Calculated properties

When TiCr3 (space group Immm) is calculated with DFT (r2SCAN), the lowest optical phonon at the zone centre (negative if imaginary) is 211.9 cm⁻¹.
We ran HISS on V2CuSi (space group P4/mmm) and found that its density of states within about 0.2 eV of the Fermi level is 0.268 states/eV per atom, its shear modulus (Hill average) is 67.75 GPa, its Young's modulus (Hill average) is 183.0 GPa, its elastic constant C11 is 241.7 GPa, its elastic constant C12 is 229.2 GPa and its elastic constant C13 is 134.1 GPa.
We ran DFT (r2SCAN) on InGaBAlP4 (space group Pm) (-3.6% uniaxial strain parallel to [001]) and found that its calculated band gap is 0.81 eV.
When CsRbGe2F6 (space group Pm) is calculated with DFT (PBEsol), the lattice constant a is 5.017 Å, the lattice constant b is 5.907 Å, the lattice constant c is 7.461 Å, the density is 3.768 g/cm³, the mean distance to the nearest neighbour is 2.076 Å and the β of the conventional cell is 107.9 °.
We ran HSE12s on FeIrSi8 (space group Cmmm) and found that its density of states within about 0.2 eV of the Fermi level is 0.152 states/eV per atom.
We ran hybrid DFT (HSE06) on SiGe (space group P-6m2) (remark: doubtful: it includes the strain energy of another functional's geometry) and found that its energy relative to the zinc blende structure is 8.89 meV/atom.
When Co2NiGe2 (space group R3m) (at 12 GPa) is calculated with r2SCAN-L, the volume is 11.3 Å³ per atom.
We ran hybrid DFT (HSE06) on Y2PtP (space group Amm2) (at the lattice parameters of Ca2PtP) and found that its calculated band gap is 0.00 eV.
When Sb8Te5S7 (space group Pm) is calculated with PET-OMat-S+D3(BJ) (machine-learned potential), the volume is 27.5 Å³ per atom.
We ran DFT (r2SCAN) on Si5C3 (space group R3m) (+2% uniaxial strain along [0001], other dimensions held) and found that its density of states within about 0.2 eV of the Fermi level is 0.161 states/eV per atom, its energy relative to the unstrained cell is 6.886 meV/atom and its uniaxial stress, positive in tension is 8.666 GPa.
We ran DFT (r2SCAN) on SrAuSi2P3 (space group P21/m) and found that its mean electron effective mass is 0.54 electron masses.
We ran hybrid DFT (HSE06) on CaYIr2 (space group P4/mmm) and found that its elastic constant C33 is 146.3 GPa, its elastic constant C44 is 60.79 GPa, its Poisson's ratio (Hill average) is 0.298, its longitudinal speed of sound in a polycrystal is 4.019 km/s, its transverse speed of sound in a polycrystal is 2.157 km/s and its elastic Debye temperature is 265.8 K.